{"formula": "antiperovskite Fe3SnC", "case": "diffusion of interstitial carbon, path: the easiest", "xc": "r2SCAN on a learned potential's paths", "migration barrier [eV]": 1.04}
{"formula": "zinc-blende BAs", "case": "diffusion of interstitial oxygen, net charge 0", "xc": "HSE06", "remark": "In earlier runs, with structures that HSE06 relaxed itself, its barrier was 2.33 eV, so r2SCAN's may not suit this or the later methods; this method missed its lab check", "migration barrier (in all three dimensions) [eV]": 2.54}
{"formula": "polar orthorhombic HfO2", "case": "diffusion of interstitial iron, net charge 0, unpaired electrons: 2", "xc": "RPA+ on HSE06's orbitals", "remark": "this method missed its lab check", "migration barrier (along [0 0 1]) [eV]": 1.55}
{"formula": "orthorhombic AgHgSI", "sg": "Pmma", "case": "diffusion of interstitial silver, ion charge: 1, path: the easiest", "xc": "HSE06 on a learned potential's paths", "migration barrier [eV]": 0.09}
{"formula": "orthorhombic Mo2NiB2", "case": "diffusion of interstitial boron, path: the easiest", "xc": "r2SCAN on a learned potential's paths", "migration barrier [eV]": 1.15}
{"formula": "Al2O3", "case": "Be migration by the interstitial mechanism, corundum, charge +2", "xc": "r2SCAN", "remark": "this method missed its lab check", "migration barrier (in all three dimensions) [eV]": 1.72}
{"formula": "β-Si3N4", "case": "vacancy-mediated carbon diffusion on the nitrogen sublattice, net charge 0", "xc": "CCSD(T) embedded in RPA+", "remark": "In r2SCAN a form with the empty site further from the guest, or the host further rearranged, lies up to 0.4 eV below the lowest compact form; The program warned of excitonic_instability at the lowest form or on the highest hop, so an electronic state may not be the lowest; At the highest saddle the closed shell isn't the lowest electronic state; this method missed its lab check", "migration barrier (at least along [0 0 1]) [eV]": 5.27}
{"formula": "AlAs", "sg": "F-43m", "case": "In migration by the interstitial mechanism, zinc-blende, charge +1", "xc": "HSE06", "migration barrier (in all three dimensions) [eV]": 0.67}
{"formula": "zinc-blende CdTe", "case": "diffusion of interstitial palladium, net charge 0", "xc": "r2SCAN", "remark": "this method missed its lab check", "migration barrier (in all three dimensions) [eV]": 0.31}
{"formula": "ordered zinc-blende InGaAs2", "case": "diffusion of interstitial phosphorus, singly positive", "xc": "r2SCAN", "migration barrier (within the (0 0 1) plane) [eV]": 0.84}
{"formula": "cubic Cd4TeSe3", "sg": "P-43m", "case": "diffusion of interstitial cadmium, ion charge: 2, path: the easiest", "xc": "r2SCAN+rVV10 on a learned potential's paths", "migration barrier [eV]": 0.38}
{"formula": "monoclinic ZrO2", "case": "vacancy-mediated chlorine diffusion on the oxygen sublattice, triply positive", "xc": "r2SCAN", "remark": "this method missed its lab check", "migration barrier (within the (1 0 0) plane) [eV]": 1.86}
{"formula": "zinc-blende GaP", "case": "diffusion of interstitial potassium, singly positive", "xc": "r2SCAN", "migration barrier (in all three dimensions) [eV]": 1.22}
{"formula": "rutile SnO2", "sg": "P4_2/mnm", "case": "diffusion of interstitial manganese, triply positive, unpaired electrons: 4", "xc": "r2SCAN", "migration barrier (along [0 0 1]) [eV]": 0.65, "upper bound on the migration barrier (in all three dimensions) [eV]": 1.83}
{"formula": "zinc-blende ZnTe", "sg": "F-43m", "case": "diffusion of interstitial sodium, singly positive", "xc": "r2SCAN", "migration barrier (in all three dimensions) [eV]": 0.91}
{"formula": "GaAs", "case": "Pt migration by the interstitial mechanism, zinc-blende, charge 0", "xc": "r2SCAN", "migration barrier (in all three dimensions) [eV]": 0.56}
{"formula": "rhombohedral LaAlO3", "case": "oxygen vacancy hopping, doubly positive", "xc": "r2SCAN", "remark": "not checked against measurements", "migration barrier (one hop, over the second shortest distance, 2.70 Å) [eV]": 0.72}
{"formula": "diamond-cubic Si", "case": "vacancy-mediated carbon diffusion on the silicon sublattice, net charge 0, unpaired electrons: 2", "xc": "r2SCAN", "remark": "If the spin changes on the way, to 0 unpaired electrons, the barrier in r2SCAN could be as low as 2.46 eV; If the spin changes on the way, to 0 unpaired electrons, the barrier in HSE06 could be as low as 2.37 eV; this method missed its lab check", "migration barrier (in all three dimensions) [eV]": 2.60}
{"formula": "zircon-type ZrSiO4", "case": "vacancy-mediated nitrogen diffusion on the oxygen sublattice, singly positive", "xc": "RPA+ on HSE06's orbitals", "remark": "In r2SCAN a form with the empty site further from the guest, or the host further rearranged, lies up to 0.5 eV below the lowest compact form; The r2SCAN search in 96 sites also met a path whose top is at only about 1.8 eV; this method missed its lab check", "migration barrier (along [1 0 0]) [eV]": 2.15}
{"formula": "wurtzite AlN", "case": "vacancy-mediated hafnium diffusion on the aluminum sublattice, doubly negative", "xc": "RPA+ on r2SCAN's orbitals", "remark": "this method missed its lab check", "migration barrier (in all three dimensions) [eV]": 2.99}
{"formula": "η-Ta2N3", "case": "nitrogen vacancy hopping, path: the easiest", "xc": "r2SCAN on a learned potential's paths", "migration barrier [eV]": 1.74}
{"formula": "orthorhombic Zn2TiON2", "sg": "Cmc2_1", "case": "zinc vacancy hopping, ion charge: 2, path: the easiest", "xc": "r2SCAN on a learned potential's paths", "migration barrier [eV]": 0.55}
{"formula": "wurtzite BeO", "sg": "P6_3mc", "case": "diffusion of interstitial carbon, doubly negative", "xc": "HSE06", "migration barrier (in all three dimensions) [eV]": 1.64}
{"formula": "tetragonal SnO", "case": "diffusion of interstitial fluorine, singly negative", "xc": "HSE06", "remark": "this method missed its lab check", "migration barrier (within the (0 0 1) plane) [eV]": 0.12}